Simulation summary

We ran r2SCAN molecular dynamics on the recoil ejection of Al from the surface of AlN(10-10) with every top-layer Al capped by one F and every top-layer N capped by one H (kick along the outward normal to the Al atom, which has 4 Al-N bonds to the surface and lies 2.45 Å below the highest atom, 0.93 nm² cell at 0 K, one trajectory after a recoil of 23.61 eV) and found that its max. Al restoring force is 6.17 eV/Å, its vertical rise Δz of Al at maximum force is 0.63 angstrom, its polar angle of the outgoing velocity as the Al comes free is 36 deg, its lateral translational energy of Al upon detachment from the surface is 1.42 eV, its slab kinetic energy as the Al atom clears the surface is 2.97 eV and its largest substrate-atom displacement u_max at the instant the emitted Al gets clear is 0.61 angstrom.
When the complex formed by a substitutional Se impurity and a substitutional S impurity in Si (in its lowest form at each charge) is calculated with DD-r2SCAN, the relaxation volume in charge state +2 with the Fermi level at the valence band maximum is 6.3 Å³, the V_rel (q = +2, EF = CBM) is 0.8 Å³, the gradient of formation energy against tensile biaxial strain, (001) plane, charge +2, p-type limit (EF at VBM) is -49 meV/%, the strain derivative of the defect formation energy for uniaxial stress along [110] (tensile strain positive), charge state +2, EF at the VBM, minimum over defect orientations is -87 meV/% and the formation energy change per unit tensile strain under [110] uniaxial stress, highest value over orientations, q = +2, EF at the valence band maximum is 41 meV/%.
We ran PBEsol with a finer k-mesh on r2SCAN+rVV10 geometries on a shorted FeCAP made of (001)-oriented Pca21 Hf0.5Zr0.5O2 and (100)-oriented, oxygen-terminated RuO2 electrodes (8 cation planes thick, ordered alloy, rutile RuO2 strained to fit the film, abrupt single-domain model, polarization counted from cubic fluorite, with 1/2 H added for each outermost cation at its top interface) (remark: not checked against measurements; an electrode reconstructed; an energy is sensitive to spin) and found that its energy asymmetry between the polar states, E(Pup) − E(P_down) is 0.32 J/m².
When the complex formed by a F-on-O substitution and a Cl-on-O substitution in α-Al2O3 (charge +1, spin 1/2, about C1 symmetry, nucleus: O with 4 Al at 1.87 to 1.99 Å, 3.9 Å from the atom with the most spin) is calculated with HSE06 (remark: this charge is never the stable one), the ¹⁷O hyperfine coupling (Axx + Ayy + Azz)/3 is -34.9 MHz, the anisotropic part b of the ¹⁷O hyperfine interaction (A∥ = a_iso + 2b) is -2.39 MHz, the net spin within the atom's Voronoi cell is 0.022 electrons, the s-projected spin magnetization within the atom's PAW sphere is 0.004 electrons and the l = 1 component of the spin population in the atom's PAW sphere is 0.009 electrons.
We ran HSE06 on r2SCAN geometries on an O atom (neighbours Ga at 1.87 Å (which has 4 O), Ga at 1.90 Å (5 O), Ga at 1.96 Å (4 O); 2.37 Å from the defect) at interstitial H (charge -1; as H on metal; nearest metals Ga at 1.7 Å, Ga at 1.9 Å, Ga at 2.8 Å, Ga at 3.2 Å and Ga at 3.3 Å) in amorphous Ga2O3 (a-Ga2O3) (remark: such values missed their lab check; a learned potential made the glass; usually not the lowest form at this charge) and found that its C_Q(¹⁷O) is 4.44 MHz and its quadrupole asymmetry parameter η is 0.47.
When a single Ge adatom on the Ta(110) surface is calculated with transition-state theory on PBEsol with r2SCAN+rVV10's prefactor (remark: the same calculation in r2SCAN+rVV10 missed its lab check on barriers), the site-to-site jump frequency per path along the easiest direction at 25 °C is 250 s⁻¹, the site-to-site jump frequency per path along the easiest direction at 100 °C is 29000 s⁻¹, the site-to-site jump frequency per path along the easiest direction at 250 °C is 6.3e+06 s⁻¹ and the site-to-site jump frequency per path along the easiest direction at 400 °C is 1.3e+08 s⁻¹.
We ran BEEF-vdW on rev-vdW-DF2 geometries on an ordered monolayer of the thiol C11H24OS (R-SH → RS* + ½ H2, R = 11-hydroxyundecyl) on bare Pt(111) (5 molecules per nm², 1 per cell) (remark: this kind of calculation missed its lab check; such changes were mostly too negative) and found that its work function change upon coating is -1.88 eV.
We ran r2SCAN on HSE06 geometries on a Tc-on-Zn substitution in OZn (charge +2, spin 1/2, about Cs symmetry, nucleus: Zn with 4 O at 1.91 to 2.19 Å, 3.02 Å from the atom with the most spin) (remark: the ground state is unsure) and found that its eQV_zz/h (⁶⁷Zn) is 39.7 MHz and its net spin within the atom's Voronoi cell is 0.010 electrons.
We ran transition-state theory on RPBE//r2SCAN+rVV10 on the reaction PH2C(CH3)3(g) → PHC(CH3)3* + H* (dissociative adsorption) at the two atoms of one dimer (bare As and bare As) on clean InAs(001)-β2(2×4) (the dimer is a top one, 2.96 nm² cell) (remark: r2SCAN+rVV10 missed its lab check on barriers; the adsorbed state is at another site) and found that its log₁₀ of the first-order rate constant for reaction from the adsorbed state, in s⁻¹, at 400 °C is 1.2.
When N on O's site next to a vacancy of Y in cubic Y2O3 (space group Ia-3) (charge -1, spin 1/2, on the Y site with 6 O at a mean 2.28 Å, about C1 symmetry, nucleus: O with 1 N at 1.38 Å and 2 Y at 2.37 to 2.44 Å, 1.38 Å from the atom with the most spin) is calculated with HSE06 (remark: this charge is never the stable one), the l = 1 component of the spin population in the atom's PAW sphere is 0.163 electrons.
When an extra Mn atom in amorphous InGaZnO4 (charge +3, Fermi level at mid-gap, mean over cells' lowest sites) is calculated with HSE06 on r2SCAN geometries (remark: not checked against measurements; a learned potential made the glass), the solution energy relative to an isolated Mn atom is -7.07 eV.
When the H3PO4-promoted aqueous hydrolysis of the B–O bond in the borosilicate glass model cluster B(OH)F–OSi(OH)3 (3 further explicit waters, etchant at 1 mol/L, associative path) is calculated with ωB97M-V/C-PCM//B3LYP-D4 (remark: this method missed its lab check; no saddle was found, so a constrained structure stands in for it), the G_rel of the 4th TS (B–O bond-breaking step, 25 °C, separated reactants as reference) is 44.1 kJ mol⁻¹.
When the third transition state in the aqueous cleavage of the Si-Si bond of Si(OH)3-Si(SiH3)(GeH3)2 (a cluster model of SiGe) by HF2⁻ (3 further explicit waters, etchant at 1 mol/L, associative path; at this point: H transfer) is calculated with ωB97M-V/SMD//B3LYP-D4, the IAO partial charge of the central Si is 1.99 e and the q_IAO(leaving Si) is -0.29 e.
We ran r2SCAN+rVV10 on rev-vdW-DF2 geometries on an ordered monolayer of the carboxylic acid C7H5F9O2 (R-COOH → RCOO* + ½ H2, R = 1H,1H,2H,2H-perfluorohexyl) on bare NiAl(110) (2.89 molecules per nm², 1 per cell) (remark: not checked against measurements) and found that its grafting energy per molecule from the vapour onto the ungrafted surface (favourable when negative) is -2.02 eV and its bare-surface work function Φ0 is 4.88 eV.
When the recoil ejection of HfF2 from the surface of fluorinated monoclinic HfO2(-111), with 18.3 F per nm², then modified (O replaced by 2 F: 2.3 per nm²) (kick along the outward normal to the group HfF2 as a whole, which has 5 Hf-F bonds to the surface and whose Hf lies 1.52 Å below the highest atom, 1.31 nm² cell at 0 K) is calculated with r²SCAN, the mean Hf–F anchoring bond length, pre-kick is 2.19 angstrom, the mean Hf–F bond distance within the group prior to the kick is 1.87 angstrom, the initial net Bader charge of the group is 1.49 e, the initial Bader charge of the Hf recoil atom is 2.77 e and the average Bader charge on the bonded F neighbours prior to recoil is -0.73 e.
When (Mg, Sn)-codoped w-GaN with Mg on 12.5% and Sn on 12.5% of cation sites (stress-free, one quasi-random Ga36Mg6Sn6N48 cell) is calculated with HSE06 (remark: this method missed its lab check), the calculated energy gap (counting any defect levels) is 2.11 eV.